Simulation summary

PBEsol+D3 predicts that InAlS3 (space group R3c, rhombohedral) has a calculated Eg^dir of 1.558 eV. DFT-PBEsol gives Sn5Ge3Si2 (space group R3m) a formation energy per atom of 0.14 eV per atom. DFT (r2SCAN) predicts that TlGaPAs (space group R3m, rhombohedral) (constrained to the InGaPAs lattice) has a density of states within about 0.2 eV of the Fermi energy of 0.022 states/eV per atom. HISS predicts that AlYSn2 (space group I4/mmm, tetragonal) has a V/N of 23.3 Å^3/atom. DFT (LDA) predicts that CuAgAl2Se2Te2 (space group P1, triclinic) has an electron band mass of 0.11 m₀. DFT (r2SCAN) gives Rh3Cu6In2Sn (space group C2/m) an average distance d_avg from In to the 12 nearest atoms of 2.720 Å and an average distance d_avg from Sn to the 12 nearest atoms of 2.715 Å. DFT-PBEsol gives MgCd4Se2Te3 (space group R3m, rhombohedral) (P = 2 GPa) (remark: without LO-TO splitting) a top zone-centre optical mode of 288 1/cm. DFT-PBEsol gives PtAgCu2 (space group P2/m) a density of states within about 0.2 eV of the Fermi energy of 0.352 states/eV per atom, a Fermi velocity averaged over the Fermi surface of 7.073 10⁵ m/s, a Voigt–Reuss–Hill shear modulus of 57.75 GPa, a Young's modulus (Voigt–Reuss–Hill average) of 156.5 GPa, a direction-averaged Drude plasma frequency of 6.351 eV and a ⟨ρλ⟩ (orientational average) of 9.955 10⁻¹⁶ Ω m².